SiC in Imm2, -1.5% biaxial strain in the (001) plane by GLLB-SC → calculated smallest direct gap 2.033 eV [observed: unstrained SiC (3C, F-43m): smallest direct gap = 6.0 eV (298 K)]
HfPt2Ag in P4/mmm by GGA-PBEsol → lowest optical phonon at the zone centre (negative if imaginary) 103.0 cm⁻¹
strontium yttrium silver selenide (SrYAgSe₃) in No. 63 by GGA-PBEsol → hole mass (harmonic mean over directions) 0.361 m_e, shear modulus (Hill average) 16.49 GPa, Young's modulus (Hill average) 44.61 GPa, Poisson's ratio (Hill average) 0.352, longitudinal speed of sound in a polycrystal 3.518 km/s
titanium aluminum hydride (TiAlH₆) in No. 148 by r²SCAN (remark: doubtful: it relaxed to a cell whose proportions differ from the given one's by over 8%) → formation energy 0.1 eV/atom